Crystal, System, Functional, Remark, Result
4H-SiC, "Be atom occupying a Si lattice site (Be_Si), 4H polytype, charge -2, C3v symmetry, local vibrational mode: the 3rd highest of 3, mostly of atoms other than the defect's Be, 2-fold degenerate, in a phonon gap", r2SCAN, -, "squared amplitude of the normalized mass-weighted eigenvector on a C atom 1.90 Å from the defect Be, largest of 3 such values 0.23; 2nd highest kinetic energy distribution (KED) fraction among the 3 carbon atoms 1.90 Å from the defect's beryllium 0.19; fraction of the mode's kinetic energy on a C atom 1.90 Å from the defect's Be atom (3rd largest fraction among 3 such atoms) 0.16; kinetic energy distribution (KED) fraction for the Be atom in the defect 0.07"
O vacancy near the interface of SiO2 on the polar faces of Al0.25Ga0.75N, "4.7 Å inside the a-SiO2 layer, measured from interface 2 with the N-face (000-1) of Al0.25Ga0.75N, site bonded to 2 Si atoms", HISS, one site in one model; shallow levels aren't counted; its rebonding leaves an atom further out short of a bond, energetically favoured charge state with E_F at the top of the Al0.25Ga0.75N valence band 2 e; charge state with the lowest formation energy for E_F at the CBM of Al0.25Ga0.75N 0.00 e